r²SCAN predicts that a self-trapped electron in luzonite-type InGa3N4 (remark: no self-trapped carrier was found) has an energy gain of the trapped state over the delocalized state of 0.00 eV. r²SCAN gives a self-trapped hole in Ba3Y2O6 (I4/mmm) an energy gain of the trapped state over the delocalized state of 0.44 eV, a level energy relative to the VBM (E − E_VBM) of 1.38 eV, a lattice distortion energy of 0.94 eV and a hopping activation energy Ea of 0.04 eV. r²SCAN gives a self-trapped hole in Ba3Si4P6 (P21/m) (remark: no self-trapped carrier was found) an energy gain of the trapped state over the delocalized state of 0.00 eV. r²SCAN predicts that a self-trapped hole in monoclinic lanthanum monosilicate (La2SiO5) (C2/c) has an energy gain of the trapped state over the delocalized state of 0.94 eV, a level energy relative to the VBM (E − E_VBM) of 2.51 eV and a lattice distortion energy of 1.57 eV. r²SCAN gives a self-trapped hole in AgCuAl2Se4 (I-42m) (remark: no self-trapped carrier was found) an energy gain of the trapped state over the delocalized state of 0.00 eV. r2SCAN+rVV10 gives a self-trapped hole in monoclinic AgBi2Se3Cl (P21/m) (remark: no self-trapped carrier was found) an energy gain of the trapped state over the delocalized state of 0.00 eV. r²SCAN predicts that a self-trapped electron in orthorhombic ZnGaON (Pca21) (remark: no self-trapped carrier was found) has an energy gain of the trapped state over the delocalized state of 0.00 eV. r²SCAN gives a self-trapped electron in monoclinic lanthanum orthoantimonate (LaSbO4) (P21/c) an energy gain of the trapped state over the delocalized state of 0.42 eV, an energy level below the conduction band minimum of 1.98 eV, a lattice distortion energy of 1.56 eV and a hopping activation energy Ea of 0.39 eV. r²SCAN gives a self-trapped hole in brannerite-type ZnV2O6 (C2/m) an energy gain of the trapped state over the delocalized state of 0.05 eV, a level energy relative to the VBM (E − E_VBM) of 0.58 eV and a lattice distortion energy of 0.53 eV. r2SCAN+rVV10 predicts that a self-trapped hole in ScInTe3 (Cmc21) (remark: no self-trapped carrier was found) has an energy gain of the trapped state over the delocalized state of 0.00 eV. r²SCAN gives a self-trapped electron in cubic double perovskite barium yttrium tantalate (remark: The perfect crystal gains by a distortion that a defect or a carrier set off in another calculation, so it is probably unstable at 0 K, and these numbers are for the undistorted form; no self-trapped carrier was found) an energy gain of the trapped state over the delocalized state of 0.00 eV. r²SCAN predicts that a self-trapped hole in monoclinic Ag2Al2TeS3 (C2) has an energy gain of the trapped state over the delocalized state of 0.08 eV, a level energy relative to the VBM (E − E_VBM) of 0.36 eV and a lattice distortion energy of 0.28 eV. r2SCAN+rVV10 predicts that a self-trapped electron in chalcopyrite copper gallium ditelluride (remark: no self-trapped carrier was found) has an energy gain of the trapped state over the delocalized state of 0.00 eV. r2SCAN+rVV10 gives a self-trapped hole in CaMg2Bi2 (P-3m1) (remark: no self-trapped carrier was found) an energy gain of the trapped state over the delocalized state of 0.00 eV. r2SCAN+rVV10 gives a self-trapped electron in In2Te3 (I41md) (remark: no self-trapped carrier was found) an energy gain of the trapped state over the delocalized state of 0.00 eV. r²SCAN gives a self-trapped electron in rhombohedral In6WO12 (R-3) (remark: no self-trapped carrier was found) an energy gain of the trapped state over the delocalized state of 0.00 eV.